Simulation summary

When a neutral Mg vacancy (VMg) in BaMg2 (P63/mmc, #194) is calculated with r²SCAN+rVV10, the vacancy-induced change in total magnetic moment is 0.00 μ_B.
We ran r²SCAN+rVV10 on a neutral Te vacancy in Cu3TaTe4 (P-43m) and found that its vacancy-induced change in total magnetic moment is 0.00 μ_B.
When a neutral Se vacancy (VSe) in BiAlSe3 (Ama2, #40) is calculated with r²SCAN+D4, the vacancy-induced change in total magnetic moment is 0.00 μ_B.
When a neutral O vacancy in Na2MoO4 (Fd-3m) is calculated with r²SCAN, the vacancy-induced change in total magnetic moment is 0.00 μ_B.
When a neutral Cu vacancy in CuHg2InSe4 (Cm) is calculated with r²SCAN, the vacancy-induced change in total magnetic moment is 0.00 μ_B.
When a neutral Pd vacancy (VPd) in Sc2Pd3Sn (P-3m1, #164) is calculated with r²SCAN, the vacancy-induced change in total magnetic moment is 0.00 μ_B.
When a neutral S vacancy (VS) in Sc7GeS5 (Cmcm, #63) is calculated with r²SCAN, the vacancy-induced change in total magnetic moment is 0.00 μ_B.
We ran r²SCAN on a neutral K vacancy (VK) in KAu3In4 (P4/mmm, #123) and found that its vacancy-induced change in total magnetic moment is 0.00 μ_B.
We ran r²SCAN+rVV10 on a neutral In vacancy (VIn) in CuAu-type InGaAs2 (remark: unsure) and found that its vacancy-induced change in total magnetic moment is 0.00 μ_B.
We ran r²SCAN+rVV10 on a neutral S vacancy (VS) in In3SbS6 (P21/m, #11) and found that its vacancy-induced change in total magnetic moment is 0.00 μ_B.
We ran r²SCAN on a neutral O vacancy in BaHfSi3O9 (P-6c2) and found that its vacancy-induced change in total magnetic moment is 0.00 μ_B.
When a neutral Y vacancy (VY) in Y7Pt2Se2 (Imm2, #44) is calculated with r²SCAN, the vacancy-induced change in total magnetic moment is 0.56 μ_B.